DFT results

## Li2S5O16 (C2/c)
r2SCAN + SOC results
VB spin splitting: 0.00 meV
spin-splitting parameter α of the valence band: 0.00 eV Å
conduction-band spin splitting: 0.00 meV
conduction-band spin-splitting constant α: 0.00 eV Å

## CdSb2O6 (P-31m)
r2SCAN + SOC results
VB spin splitting: 0.00 meV
spin-splitting parameter α of the valence band: 0.00 eV Å
conduction-band spin splitting: 0.00 meV
conduction-band spin-splitting constant α: 0.00 eV Å

## Pb2MgSnCl8 (P2/m)
r2SCAN + SOC results
VB spin splitting: 0.00 meV
spin-splitting parameter α of the valence band: 0.00 eV Å
conduction-band spin splitting: 0.00 meV
conduction-band spin-splitting constant α: 0.00 eV Å

## Rb3Bi2InS6 (C2/m)
r2SCAN + SOC results
VB spin splitting: 0.00 meV
spin-splitting parameter α of the valence band: 0.00 eV Å
conduction-band spin splitting: 0.00 meV
conduction-band spin-splitting constant α: 0.00 eV Å

## Pd2OF2 (I41/amd)
r2SCAN + SOC results
VB spin splitting: 0.00 meV
spin-splitting parameter α of the valence band: 0.00 eV Å
conduction-band spin splitting: 0.00 meV
conduction-band spin-splitting constant α: 0.00 eV Å

## C17H9ClN2O2 (P-1)
r2SCAN + SOC results
VB spin splitting: 0.00 meV
spin-splitting parameter α of the valence band: 0.00 eV Å
conduction-band spin splitting: 0.00 meV
conduction-band spin-splitting constant α: 0.00 eV Å

## KH2AsO4 (I-42d)
r2SCAN + SOC results
VB spin splitting: 12 meV
conduction-band spin splitting: 0.00 meV

## KNaCuBr3 (P21/m)
r2SCAN + SOC results
VB spin splitting: 0.00 meV
spin-splitting parameter α of the valence band: 0.00 eV Å
conduction-band spin splitting: 0.00 meV
conduction-band spin-splitting constant α: 0.00 eV Å

## BaW2TeO9 (P21)
r2SCAN + SOC results
VB spin splitting: 7 meV
conduction-band spin splitting: 36 meV
conduction-band spin-splitting constant α: 0.27 eV Å

## C14H15NO3 (P21)
r2SCAN + SOC results
VB spin splitting: 0.00 meV
conduction-band spin splitting: 0.00 meV

## NaLi2ICl6 (P1)
r2SCAN + SOC results
VB spin splitting: 5 meV
spin-splitting parameter α of the valence band: 0.07 eV Å
conduction-band spin splitting: 28 meV

## KCu3S2 (C2/m)
r2SCAN + SOC results
VB spin splitting: 0.00 meV
spin-splitting parameter α of the valence band: 0.00 eV Å
conduction-band spin splitting: 0.00 meV
conduction-band spin-splitting constant α: 0.00 eV Å

## ZnBe3O4 (I-42m)
r2SCAN + SOC results
VB spin splitting: 0.00 meV
conduction-band spin splitting: 0.00 meV

## triclinic bikitaite (LiAlSi2O6·H2O)
r2SCAN + SOC results
VB spin splitting: 0.00 meV
conduction-band spin splitting: 0.00 meV

## Hf3N4 (Fd-3m)
r2SCAN + SOC results
VB spin splitting: 0.00 meV
spin-splitting parameter α of the valence band: 0.00 eV Å
conduction-band spin splitting: 0.00 meV
conduction-band spin-splitting constant α: 0.00 eV Å

## Fr3Rb2Br5 (C2/m)
r2SCAN + SOC results
VB spin splitting: 0.00 meV
spin-splitting parameter α of the valence band: 0.00 eV Å
conduction-band spin splitting: 0.00 meV
conduction-band spin-splitting constant α: 0.00 eV Å

## C10H8Br2N2Zn (C2/c)
r2SCAN + SOC results
VB spin splitting: 0.00 meV
spin-splitting parameter α of the valence band: 0.00 eV Å
conduction-band spin splitting: 0.00 meV
conduction-band spin-splitting constant α: 0.00 eV Å

## Na7Ga2P5 (P21/m)
r2SCAN + SOC results
VB spin splitting: 0.00 meV
spin-splitting parameter α of the valence band: 0.00 eV Å
conduction-band spin splitting: 0.00 meV
conduction-band spin-splitting constant α: 0.00 eV Å

## La4N2TeSe2 (C2/m)
r2SCAN + SOC results
VB spin splitting: 0.00 meV
spin-splitting parameter α of the valence band: 0.00 eV Å
conduction-band spin splitting: 0.00 meV
conduction-band spin-splitting constant α: 0.00 eV Å

## Na2Sn(OH)6 (R-3)
r2SCAN + SOC results
VB spin splitting: 0.00 meV
spin-splitting parameter α of the valence band: 0.00 eV Å
conduction-band spin splitting: 0.00 meV
conduction-band spin-splitting constant α: 0.00 eV Å

## C11H19N3O6 (P-1)
r2SCAN + SOC results
VB spin splitting: 0.00 meV
spin-splitting parameter α of the valence band: 0.00 eV Å
conduction-band spin splitting: 0.00 meV
conduction-band spin-splitting constant α: 0.00 eV Å

## CsBS3O11 (P21/c)
r2SCAN + SOC results
VB spin splitting: 0.00 meV
spin-splitting parameter α of the valence band: 0.00 eV Å
conduction-band spin splitting: 0.00 meV
conduction-band spin-splitting constant α: 0.00 eV Å

## CsAlSnF6 (Cm)
r2SCAN + SOC results
VB spin splitting: 7 meV
conduction-band spin splitting: 0.00 meV

## LiIn(IO3)4 (P-1)
r2SCAN + SOC results
VB spin splitting: 0.00 meV
spin-splitting parameter α of the valence band: 0.00 eV Å
conduction-band spin splitting: 0.00 meV
conduction-band spin-splitting constant α: 0.00 eV Å